Calculated properties

crystal	space group	theory	result	observed
ordered Zr0.5Ti0.5Re	Fm-3m	DFT-r2SCAN	volume per atom 16.4 A^3/atom	-
Li4TeO5	I4/m	r²SCAN+rVV10	net magnetization 0.00 μB per atom	-
V2MoO8	P1	r²SCAN+rVV10	computed bandgap 2.39 eV	-
BaUO3	Pm-3m	DFT-r2SCAN	mass density 7.95 g/cm3; atomisation energy per atom 6.57 eV/atom; DOS at the Fermi level 0.055 per eV per atom	density 8.25 g/cm³ (cubic perovskite)